Calculated properties

Compound, Symmetry, Functional, Result
Ta2W2Mo2As5P, Cm, LDA, mean distance from P to its 6 nearest neighbours 2.485 Å; mean distance from As to its 6 nearest neighbours 2.546 Å
TaNbP2, Cm, r²SCAN, mean distance from P to its 6 nearest neighbours 2.537 Å